* Pb4C3Ge (P3m1): rev-vdW-DF2 crystallographic density D_x 8.860 g/cc, average nearest-neighbor distance 2.374 Å, lattice parameter a 3.887 Å, lattice parameter c 13.43 Å, mean first-shell distance at the Pb site 2.348 Å